We ran r2SCAN on a freestanding sheet of GeIn2Te4 (remark: doubtful) and found that its density of states within about 0.2 eV of the Fermi level is 0.152 states/eV per atom.

When Pd2Ni7Sn3 intermetallic (P3m1, trigonal) is calculated with PET-OMat-S (machine-learned potential), the lowest optical phonon at the zone centre (negative if imaginary) is 35.30 cm⁻¹.